LDA predicts that MgSn₂Br₆ (P3̄1m) has a m_e* of 0.34 m_0.
PBE predicts that hexagonal Gd2O3 (P-3m1) (remark: doubtful) has a m_e* of 3.87 m_0.
PBEsol predicts that TaNb₃BiAsP₂ (Pmm2) ((1+1) SL) has a mass per unit volume of 9.487 g/cm^3, a nearest-neighbor distance averaged over all atoms of 2.578 Å, an a-axis lattice constant of 3.433 Å, a unit-cell edge length b of 3.435 Å, a c of 11.96 Å and a mean As–neighbor distance (6 nearest neighbors) of 2.603 Å.
PBE gives ordered Be₄CuMg₀.₅Cd₀.₅ (P4̄m2) ((1+1) SL) a mean atomic volume of 10.4 A^3/atom.
HSE06 predicts that BaSrTi2O6 (Fm-3m) (1 + 1 superlattice) has a calculated electronic band gap of 3.18 eV. Measurements on Ba0.5Sr0.5TiO3 (alloy, Pm-3m) find an optical gap of 3.96 eV (film).
rVV10 predicts that a sheet of ScGe₂SbS₅ has a calculated electronic band gap of 0.96 eV.
PW91 gives Fe₂Co₂PdPtNi₂ (Pmmm) ((2+2) SL) an average DOS within approximately ±0.4 eV of the Fermi level of 0.793 states/eV per atom, a spin polarization ratio near the Fermi energy of -46.75 % and a maximum site-projected spin moment of 2.893 μ_B.
SevenNet-0 (machine-learned potential) predicts that MnAlSi (P4/nmm) has a mean atomic volume of 13.9 A^3/atom.
GLLB-SC predicts that ordered ZnSe₀.₅S₀.₅ (P3m1) ((4+4) SL) has an orientationally averaged effective hole mass (harmonic average) of 0.427 m_0.
PBE+D3(BJ) predicts that ordered In₀.₅Al₀.₂₅Ga₀.₂₅S₀.₂₅Se₀.₇₅ (P3m1) ((1+1) SL) has a m_e* of 0.14 m_0.
PET-OMat-S (machine-learned potential) predicts that Ga₄PAsBiSb (Cm) ((1+1) SL) has a mean atomic volume of 26.9 A^3/atom.
PBE predicts that Pd has a direction-averaged ω_p of 7.031 eV and a ρ_0λ averaged over transport directions of 4.346 10⁻¹⁶ Ω m². In the lab, it shows a plasma energy of 5.5 eV.
AM05 gives Ta₂NbVC₄ (P6̄m2) ((2+2) SL) a net magnetization of 0.00 μ_B/atom.
PBEsol gives NiVPt (P4/mmm) ((2+2) SL) a ΔH_f of 0.24 eV/atom.
PBE+D3(BJ) gives a sheet of SnS₂ (parallel bilayer, S-on-S stacking) an interlayer binding energy E_b of the two sheets of 0.187 J m⁻².
SevenNet-l3i5 (machine-learned potential) gives MnCuCdAl (P4mm) a ΔH_f of -0.06 eV/atom.